Relaxed structures from a DFT study of BH2 adsorbed on Ru(0001) precovered with 6.9 Cl per nm²

They can include metastable forms and reference structures, such as a clean host or a free molecule. Learned potentials proposed many of the starting structures, and made any amorphous part.

A slab (BCl7H2Ru64), relaxed in rev-vdW-DF2 with the first 32 atoms held:
74
Lattice="10.8425 0 0 -5.4212 9.3898 0 0 0 22.5" pbc="T T F"
Ru 0 1.565 6
Ru 2.711 1.565 6
Ru 5.421 1.565 6
Ru 8.132 1.565 6
Ru -1.355 3.912 6
Ru 1.355 3.912 6
Ru 4.066 3.912 6
Ru 6.777 3.912 6
Ru -2.711 6.26 6
Ru 0 6.26 6
Ru 2.711 6.26 6
Ru 5.421 6.26 6
Ru -4.066 8.607 6
Ru -1.355 8.607 6
Ru 1.355 8.607 6
Ru 4.066 8.607 6
Ru 1.355 0.783 8.138
Ru 4.066 0.783 8.138
Ru 6.777 0.783 8.138
Ru 9.487 0.783 8.138
Ru 0 3.13 8.138
Ru 2.711 3.13 8.138
Ru 5.421 3.13 8.138
Ru 8.132 3.13 8.138
Ru -1.355 5.477 8.138
Ru 1.355 5.477 8.138
Ru 4.066 5.477 8.138
Ru 6.777 5.477 8.138
Ru -2.711 7.825 8.138
Ru 0 7.825 8.138
Ru 2.711 7.825 8.138
Ru 5.421 7.825 8.138
Ru 0.021 1.568 10.286
Ru 2.711 1.561 10.26
Ru 5.429 1.564 10.26
Ru 8.117 1.576 10.268
Ru -1.353 3.908 10.274
Ru 1.347 3.913 10.272
Ru 4.086 3.903 10.279
Ru 6.781 3.887 10.266
Ru 0.002 6.246 10.271
Ru -2.695 6.27 10.287
Ru 2.712 6.255 10.269
Ru 5.418 6.257 10.265
Ru -4.061 8.605 10.272
Ru -1.354 8.602 10.262
Ru 1.359 8.622 10.279
Ru 4.065 8.597 10.262
Ru 4.059 0.778 12.323
Ru 9.458 0.767 12.289
Ru 2.685 3.112 12.299
Ru 8.145 3.136 12.32
Ru 1.371 5.487 12.312
Ru 4.051 5.48 12.338
Ru 6.755 5.454 12.29
Ru -0.025 7.805 12.302
Ru 2.709 7.807 12.329
Ru 5.426 7.826 12.303
Ru 1.383 0.768 12.354
Ru 6.819 0.767 12.424
Ru -0.005 3.142 12.366
Ru 5.435 3.172 12.422
Ru -1.339 5.463 12.354
Ru -2.712 7.85 12.371
B 5.327 1.503 13.851
H 4.132 0.824 14.033
Cl 8.249 0.259 14.325
Cl 1.584 2.48 14.335
Cl 5.72 4.652 14.326
Cl 2.52 6.128 14.33
Cl -1.117 7.16 14.337
Cl -1.608 3.739 14.355
Cl -4.38 8.389 14.364
H 5.649 1.699 14.992

A slab (BCl7H2Ru64), relaxed in rev-vdW-DF2 with the first 32 atoms held:
74
Lattice="10.8425 0 0 -5.4212 9.3898 0 0 0 22.5" pbc="T T F"
Ru 0 1.565 6
Ru 2.711 1.565 6
Ru 5.421 1.565 6
Ru 8.132 1.565 6
Ru -1.355 3.912 6
Ru 1.355 3.912 6
Ru 4.066 3.912 6
Ru 6.777 3.912 6
Ru -2.711 6.26 6
Ru 0 6.26 6
Ru 2.711 6.26 6
Ru 5.421 6.26 6
Ru -4.066 8.607 6
Ru -1.355 8.607 6
Ru 1.355 8.607 6
Ru 4.066 8.607 6
Ru 1.355 0.783 8.138
Ru 4.066 0.783 8.138
Ru 6.777 0.783 8.138
Ru 9.487 0.783 8.138
Ru 0 3.13 8.138
Ru 2.711 3.13 8.138
Ru 5.421 3.13 8.138
Ru 8.132 3.13 8.138
Ru -1.355 5.477 8.138
Ru 1.355 5.477 8.138
Ru 4.066 5.477 8.138
Ru 6.777 5.477 8.138
Ru -2.711 7.825 8.138
Ru 0 7.825 8.138
Ru 2.711 7.825 8.138
Ru 5.421 7.825 8.138
Ru 2.71 1.547 10.287
Ru 8.139 1.545 10.286
Ru 0.003 1.562 10.272
Ru 5.426 1.565 10.274
Ru -1.347 3.918 10.262
Ru 1.356 3.917 10.264
Ru 4.09 3.922 10.266
Ru 6.76 3.92 10.268
Ru 2.729 6.247 10.28
Ru -2.722 6.25 10.279
Ru 0.004 6.262 10.269
Ru 5.426 6.253 10.261
Ru -4.061 8.61 10.263
Ru -1.343 8.613 10.271
Ru 1.35 8.614 10.272
Ru 4.069 8.609 10.26
Ru 0 3.125 12.303
Ru 5.422 3.115 12.319
Ru 2.719 3.161 12.289
Ru 8.129 3.162 12.289
Ru -1.341 5.488 12.328
Ru 1.345 5.488 12.338
Ru -0.001 7.807 12.312
Ru 5.421 7.834 12.323
Ru -2.706 7.857 12.302
Ru 2.712 7.856 12.3
Ru 1.334 0.772 12.37
Ru 4.086 0.776 12.352
Ru 6.763 0.78 12.367
Ru 9.513 0.766 12.354
Ru 4.036 5.444 12.422
Ru 6.811 5.447 12.425
B 5.429 6.373 13.851
H 5.413 7.748 14.034
Cl 2.886 4.465 14.325
Cl 7.948 4.45 14.328
Cl 0.001 6.488 14.329
Cl -2.696 9.122 14.338
Cl 2.701 9.124 14.335
Cl 0.026 1.946 14.364
Cl 5.437 1.872 14.356
H 5.423 5.993 14.99

A slab (BCl7H2Ru64), relaxed in rev-vdW-DF2 with the first 32 atoms held:
74
Lattice="10.8425 0 0 -5.4212 9.3898 0 0 0 22.5" pbc="T T F"
Ru 0 1.565 6
Ru 2.711 1.565 6
Ru 5.421 1.565 6
Ru 8.132 1.565 6
Ru -1.355 3.912 6
Ru 1.355 3.912 6
Ru 4.066 3.912 6
Ru 6.777 3.912 6
Ru -2.711 6.26 6
Ru 0 6.26 6
Ru 2.711 6.26 6
Ru 5.421 6.26 6
Ru -4.066 8.607 6
Ru -1.355 8.607 6
Ru 1.355 8.607 6
Ru 4.066 8.607 6
Ru 1.355 0.783 8.138
Ru 4.066 0.783 8.138
Ru 6.777 0.783 8.138
Ru 9.487 0.783 8.138
Ru 0 3.13 8.138
Ru 2.711 3.13 8.138
Ru 5.421 3.13 8.138
Ru 8.132 3.13 8.138
Ru -1.355 5.477 8.138
Ru 1.355 5.477 8.138
Ru 4.066 5.477 8.138
Ru 6.777 5.477 8.138
Ru -2.711 7.825 8.138
Ru 0 7.825 8.138
Ru 2.711 7.825 8.138
Ru 5.421 7.825 8.138
Ru 0.013 1.552 10.27
Ru 2.688 1.572 10.28
Ru 5.435 1.565 10.268
Ru 8.144 1.557 10.288
Ru -1.363 3.91 10.253
Ru 1.375 3.913 10.255
Ru 4.071 3.904 10.261
Ru 6.77 3.906 10.266
Ru -2.701 6.254 10.264
Ru 0.008 6.258 10.27
Ru 2.71 6.254 10.268
Ru 5.421 6.262 10.265
Ru -4.067 8.608 10.259
Ru -1.344 8.596 10.266
Ru 1.347 8.614 10.287
Ru 4.089 8.628 10.287
Ru 4.081 0.761 12.28
Ru 2.749 3.148 12.337
Ru 5.384 3.143 12.326
Ru 0.017 3.151 12.306
Ru 8.109 3.171 12.322
Ru -1.33 5.479 12.33
Ru 1.346 5.467 12.313
Ru 4.064 5.489 12.311
Ru 6.795 5.454 12.302
Ru -2.733 7.822 12.297
Ru 2.74 7.81 12.299
Ru 5.421 7.813 12.338
Ru 1.396 0.747 12.444
Ru 6.808 0.805 12.367
Ru 9.461 0.789 12.422
Ru -0.009 7.821 12.38
B 0.122 1.745 13.869
H -0.055 3.103 14.018
Cl 7.755 4.597 14.341
Cl 0.207 6.047 14.336
Cl 3.955 6.989 14.286
Cl -3.643 8.616 14.346
Cl -0.363 9.382 14.335
Cl 8.2 0.927 14.433
Cl 4.062 3.318 14.38
H 0.129 1.415 15.021

A slab (BCl7H2Ru64), relaxed in rev-vdW-DF2 with the first 32 atoms held:
74
Lattice="10.8425 0 0 -5.4212 9.3898 0 0 0 22.5" pbc="T T F"
Ru 0 1.565 6
Ru 2.711 1.565 6
Ru 5.421 1.565 6
Ru 8.132 1.565 6
Ru -1.355 3.912 6
Ru 1.355 3.912 6
Ru 4.066 3.912 6
Ru 6.777 3.912 6
Ru -2.711 6.26 6
Ru 0 6.26 6
Ru 2.711 6.26 6
Ru 5.421 6.26 6
Ru -4.066 8.607 6
Ru -1.355 8.607 6
Ru 1.355 8.607 6
Ru 4.066 8.607 6
Ru 1.355 0.783 8.138
Ru 4.066 0.783 8.138
Ru 6.777 0.783 8.138
Ru 9.487 0.783 8.138
Ru 0 3.13 8.138
Ru 2.711 3.13 8.138
Ru 5.421 3.13 8.138
Ru 8.132 3.13 8.138
Ru -1.355 5.477 8.138
Ru 1.355 5.477 8.138
Ru 4.066 5.477 8.138
Ru 6.777 5.477 8.138
Ru -2.711 7.825 8.138
Ru 0 7.825 8.138
Ru 2.711 7.825 8.138
Ru 5.421 7.825 8.138
Ru 0.018 1.553 10.28
Ru 2.715 1.558 10.26
Ru 5.41 1.555 10.279
Ru 8.136 1.567 10.269
Ru -1.36 3.92 10.272
Ru 1.358 3.914 10.26
Ru 4.071 3.915 10.262
Ru 6.789 3.918 10.271
Ru 0.007 6.241 10.286
Ru 5.42 6.241 10.287
Ru -2.706 6.26 10.274
Ru 2.715 6.257 10.272
Ru -4.042 8.616 10.265
Ru -1.372 8.615 10.268
Ru 1.363 8.614 10.262
Ru 4.067 8.612 10.264
Ru 6.791 0.792 12.329
Ru 9.478 0.794 12.338
Ru 2.71 3.138 12.323
Ru 8.131 3.112 12.311
Ru 0.002 3.162 12.3
Ru 5.426 3.162 12.302
Ru -2.71 7.811 12.32
Ru 2.712 7.82 12.303
Ru -0.001 7.858 12.29
Ru 5.431 7.856 12.289
Ru 1.326 0.75 12.424
Ru 4.101 0.753 12.424
Ru -1.368 5.476 12.366
Ru 1.381 5.461 12.354
Ru 4.044 5.466 12.371
Ru 6.796 5.471 12.353
B 2.718 1.678 13.852
H 2.709 3.054 14.032
Cl 8.149 1.797 14.33
Cl -0.001 4.432 14.335
Cl 5.436 4.431 14.336
Cl -5.235 9.152 14.327
Cl -0.168 9.16 14.326
Cl -2.687 6.566 14.355
Cl 2.739 6.645 14.364
H 2.712 1.306 14.994

A slab (BCl7H2Ru64), relaxed in rev-vdW-DF2 with the first 32 atoms held:
74
Lattice="10.8425 0 0 -5.4212 9.3898 0 0 0 22.5" pbc="T T F"
Ru 0 1.565 6
Ru 2.711 1.565 6
Ru 5.421 1.565 6
Ru 8.132 1.565 6
Ru -1.355 3.912 6
Ru 1.355 3.912 6
Ru 4.066 3.912 6
Ru 6.777 3.912 6
Ru -2.711 6.26 6
Ru 0 6.26 6
Ru 2.711 6.26 6
Ru 5.421 6.26 6
Ru -4.066 8.607 6
Ru -1.355 8.607 6
Ru 1.355 8.607 6
Ru 4.066 8.607 6
Ru 1.355 0.783 8.138
Ru 4.066 0.783 8.138
Ru 6.777 0.783 8.138
Ru 9.487 0.783 8.138
Ru 0 3.13 8.138
Ru 2.711 3.13 8.138
Ru 5.421 3.13 8.138
Ru 8.132 3.13 8.138
Ru -1.355 5.477 8.138
Ru 1.355 5.477 8.138
Ru 4.066 5.477 8.138
Ru 6.777 5.477 8.138
Ru -2.711 7.825 8.138
Ru 0 7.825 8.138
Ru 2.711 7.825 8.138
Ru 5.421 7.825 8.138
Ru -0.01 1.565 10.283
Ru 2.733 1.574 10.266
Ru 5.42 1.566 10.262
Ru 8.14 1.563 10.261
Ru -1.341 3.912 10.271
Ru 1.36 3.91 10.276
Ru 4.069 3.889 10.266
Ru 6.768 3.901 10.276
Ru 0.007 6.248 10.271
Ru -2.704 6.257 10.269
Ru 2.706 6.269 10.283
Ru 5.433 6.256 10.264
Ru -4.057 8.6 10.264
Ru -1.349 8.621 10.276
Ru 1.361 8.601 10.261
Ru 4.067 8.607 10.273
Ru 1.39 0.769 12.289
Ru 6.785 0.778 12.322
Ru 2.7 3.136 12.317
Ru 8.164 3.114 12.299
Ru -1.369 5.486 12.31
Ru 4.095 5.455 12.289
Ru 6.795 5.48 12.333
Ru -2.703 7.808 12.332
Ru 0.03 7.806 12.3
Ru 5.418 7.827 12.302
Ru 4.024 0.766 12.424
Ru 9.469 0.77 12.363
Ru 0.005 3.142 12.359
Ru 5.415 3.175 12.423
Ru 1.349 5.467 12.358
Ru 2.711 7.846 12.362
B 5.525 1.506 13.851
H 6.719 0.818 14.03
Cl 2.597 0.284 14.33
Cl 9.261 2.501 14.341
Cl 5.126 4.656 14.328
Cl -2.508 6.151 14.327
Cl 1.123 7.169 14.338
Cl 1.624 3.761 14.352
Cl 4.399 8.43 14.361
H 5.203 1.692 14.994
